Calculated properties

* amorphous HfO2 with 6.7 OH per nm², reaction C8H11O3Si* + H* → C8H12O3Si at a full inhibitor layer of trimethoxy(phenyl)silane (bound by SiPh(OMe)3 + H* → SiC8H11O2* + CH4O; 2.5 per nm²), 1.19 nm² cell: transition-state theory on ωB97M-V//r2SCAN+rVV10 (remark: r2SCAN+rVV10 missed its lab check on layers' densities and losses; one patch of a glass that a learned potential made; with estimated vibrations) EA (Arrhenius) for volatile product desorption at 250 °C 1.43 eV, log10 k_des (k_des in s⁻¹) for the gaseous product at 250 °C 6.5